Simulation summary

ScLa3I4Br4 [Cm, #8] was studied in vdW-DF-C09, where its density of electronic states g(E) within roughly 0.4 eV on either side of the Fermi level equals 0.690 states/eV per atom and its excess enthalpy over a mechanical mixture of P21/m ScIBr and P21/m LaIBr equals 17.00 meV atom⁻¹.
Within r²SCAN, ordered In0.5Al0.5As0.25Sb0.75 [P3m1, #156] is found to have a cell parameter a of 4.410 Å, a c-axis length of 14.52 Å, a density of 4.914 g/cm3, an average nearest-neighbor distance of 2.642 Å and a minimum distance between any two atoms of 2.472 Å.
Within PBEsol, Pb substituting for In in Ti3Ir4In [P4/mmm] (1 in 4) is found to have a density of electronic states g(E) within roughly 0.4 eV on either side of the Fermi level of 0.685 states/eV per atom.
Within r2SCAN+SOC, Rh3Ir3Sc2B4 [P2/m, #10] is found to have a density of electronic states g(E) within roughly 0.4 eV on either side of the Fermi level of 0.381 states/eV per atom.
Within LDA, a neutral native thallium interstitial in TlGe3SbTe5 [Cm, #8] (30-atom cell, from the pure elements) (remark: doubtful: it includes the strain energy of another functional's geometry) is found to have an E_form of 0.3 eV.
A (10-10) film of CoSn (about 10 Å thick) was studied in PBEsol, where its cell parameter a equals 3.840 Å, its lattice parameter b equals 5.153 Å, its average nearest-neighbor distance equals 2.494 Å and its thickness excluding van der Waals radii equals 8.273 Å.
Within PBEsol, RuMo2TiN4 [P-3m1, #164] is found to have a formation energy per atom of -0.6 eV atom⁻¹.
In experiments on MnS (α, Fm-3m), the ordered moment is 5 μB (for Mn, low temperature, neutron diffraction). MnS [I-4m2] was studied in HSE06, where its theoretical largest energy gap near the Fermi level equals 3.547 eV, its theoretical E_LUMO − E_HOMO equals 3.547 eV and its maximum atom-resolved spin moment equals 4.439 μB.
LaYCrN4 [P21/m] was studied in PBEsol, where its lowest ω_opt(Γ) (< 0 if imaginary) equals -66.52 cm-1.
Ga3FeLa3Ge2 [P31m, #157] was studied in PBEsol, where its density of electronic states g(E) within roughly 0.4 eV on either side of the Fermi level equals 0.556 states/eV per atom.
Within LDA, a mercury dopant on an aluminum site in Al2CoS4 [I4_1/amd, #141] (1 in 8) (remark: not the ground state; doubtful: it includes the strain energy of another functional's geometry) is found to have an energy of substitution of 3.3 eV.
In3PtBa(1 0 0) surface [I4mm, #107] (9.5 Å film) was studied in rev-vdW-DF2, where its theoretical band gap equals 0.0 eV.
Within vdW-DF3-opt2, a neutral Te-on-Se antisite in PbCd3SeTe3 [Pmm2] (32-atom cell, from the pure elements) (remark: doubtful: it includes the strain energy of another functional's geometry) is found to have an E_form of 0.4 eV.
As measured, Hg (solid) has a band gap of 0 eV (a metal, no gap). Within HISS, Hg [P63/mmc] is found to have a theoretical band gap of 0.0 eV.
In experiments on undoped ZnMoO4 (wolframite, P2/c), the band gap is 3.22 eV. Within DD-PBE0, Ge substituting for O (2-fold site) in ZnMoO4 [P2/c] (12.5% Ge) is found to have a theoretical largest energy gap near the Fermi level of 1.677 eV, a theoretical E_LUMO − E_HOMO of 1.677 eV and a net magnetic moment of the simulation cell (spin only) of 2 μB.
Within PBEsol, LuCuO2 [R-3m] is found to have a lowest ω_opt(Γ) (< 0 if imaginary) of 109.9 cm-1.